Simulation summary

LDA on r²SCAN+rVV10 geometries run on (001)-oriented ferroelectric KNbO3 film (P4mm) sandwiched between short-circuited TiC(001) electrodes, 16 cation planes thick, ending in NbO2 below and KO above, rock-salt TiC strained to fit the film, abrupt single-domain model, at the top electrode (remark: the same calculation in r2SCAN+rVV10 missed its lab check; the electrode is strained by up to 8.1%; sensitive to the k-mesh; carriers spilled into the film in r2SCAN+rVV10, so barriers and fields reflect a pinned band edge, not the interface; includes any change in the interface's bonding) finished: change in electron Schottky barrier height on polarization reversal (P away from minus toward the electrode) = 0.58 eV
LDA on r²SCAN+rVV10 geometries run on short-circuited RhAl(110)/Hf0.5Zr0.5O2(001)/RhAl(110) capacitor with a ferroelectric Pca2_1 film, tFE = 8 cation layers, ordered alloy, RhAl (CsCl type) strained to match the FE, single domain, abrupt electrode/FE interfaces, P = 0 for cubic fluorite (remark: the same calculation in r2SCAN+rVV10 missed its lab check; includes any change in the interface's bonding) finished: change in electron Schottky barrier height on polarization reversal (P away from minus toward the electrode) = -0.38 eV
RPBE on r²SCAN+rVV10 geometries run on Rh(111)/wz-Al0.67Sc0.33N(0001)/Rh(111) heterostructure under short-circuit conditions, single-domain film of 8 cation layers, minority cations ordered in zigzag chains, sharp interfaces, fcc Rh electrodes strained to the film lattice (remark: the same calculation in r2SCAN+rVV10 missed its lab check; includes any change in the interface's bonding) finished: change in electron Schottky barrier height on polarization reversal (P away from minus toward the electrode) = -0.08 eV
TASK on r²SCAN+rVV10 geometries run on orthorhombic (Pca2_1) HfO2(001) ferroelectric capacitor with Ti-terminated TiN(111) electrodes at zero bias, NaCl-type TiN strained onto a film of 6 cation planes, sharp-interface monodomain model, polarization relative to the cubic CaF₂-type structure (remark: the same calculation in r2SCAN+rVV10 missed its lab check; the film is so thin that its interfaces distort its middle; includes any change in the interface's bonding) finished: change in electron Schottky barrier height on polarization reversal (P away from minus toward the electrode) = -0.08 eV